Within GGA-PBEsol, Ru solute at the fcc Cu Σ7 (321)[-111] STGB (solute in place of Cu, solute density per area 1.05 nm⁻²) (remark: the functionals differ on the solute's moment) is found to have a magnetic moment of the Ru solute of 0.00 Bohr magnetons.